DFT results

Ca2Al2O5 (Ima2) (at 8 GPa) was studied in hybrid DFT (HSE06), where its volume equals 10.8 Å³ per atom. Within DFT (r2SCAN), LiGe$_2$P$_3$ (No. 9) is found to have a density of 3.347 g/cm³, a mean distance to the nearest neighbour of 2.316 Å, a lattice constant a of 6.645 Å, a lattice constant b of 11.75 Å, a lattice constant c of 6.559 Å and a β of the conventional cell of 108.2 °. Within DFT (r2SCAN), CoRh4 (I4/m) (on the lattice of IrRh4) is found to have a transverse speed of sound in a polycrystal of 2.990 km/s and an elastic Debye temperature of 413.2 K. SbAs$_3$Te$_6$ (No. 11) (under biaxial strain of +1.2% in the (001) plane) was studied in hybrid DFT (HSE06), where its calculated smallest direct gap equals 0.851 eV, its energy relative to the unstrained cell equals 1.160 meV/atom and its mean in-plane stress, positive in tension equals 0.494 GPa. BiAsSb$_2$S$_3$Te$_3$ (No. 6) (lattice parameters set to ScBiSb$_2$S$_3$Te$_3$ values) was studied in r²SCAN+D3(BJ), where its reflectance at 589 nm equals 54.58 %, its refractive index at 589 nm equals 5.137, its extinction coefficient at 589 nm equals 2.753, its refractive index at 193 nm equals 1.040 and its extinction coefficient at 193 nm equals 1.518. ZrTi$_2$PtSi$_4$ (No. 6) was studied in hybrid DFT (HSE06) (remark: doubtful: it includes the strain energy of another functional's geometry), where its energy of formation equals -0.67 eV per atom. Within OFR2, MoNb$_2$AlC$_3$ (No. 160) is found to have a density of states within about 0.2 eV of the Fermi level of 0.335 states/eV per atom. MnCoF6 (R-3) was studied in DFT (PBEsol) (remark: without LO-TO splitting), where its top optical phonon equals 544 cm⁻¹. Within DFT (PBEsol), Ni$_3$AgSb$_2$Bi (No. 8) (under uniaxial strain of +0.75% in the [001] direction) is found to have a volume of 17.7 Å³ per atom. C$_2$Cl$_{16}$Si$_6$ (No. 2) was studied in r²SCAN+D3(BJ), where its lattice constant a equals 8.466 Å, its lattice constant b equals 8.904 Å, its lattice constant c equals 9.052 Å, its density equals 2.150 g/cm³, its mean distance to the nearest neighbour equals 1.989 Å and its shortest distance from Cl to its first shell of neighbours equals 2.023 Å. Pb2ZrTiO6 (Fm-3m) was studied in MACE-MPA-0+D3(BJ) (machine-learned potential), where its lowest optical phonon at the zone centre (negative if imaginary) equals -146.8 cm⁻¹. Ti$_3$Ir (No. 225) was studied in SevenNet-0 (machine-learned potential) (remark: not the ground state; without LO-TO splitting), where its top optical phonon equals 180 cm⁻¹.